[TPSS] C₂GeSc₆Si in Fm3̄m, No. 225: atomic volume = 17.4 A^3/atom
[MS2] TaPtGa in F-43m: hole eff. mass (directional harmonic avg.) = 0.254 mₑ
[PET-OMat-S (machine-learned potential)] GaInPSb in R3m, No. 160, +3.6% uniaxial deformation along [0001]: atomic volume = 28.8 A^3/atom
[HSE] SbSeO in I4/mmm: lowest zone-center optical phonon frequency (negative if imaginary) = -122.4 1/cm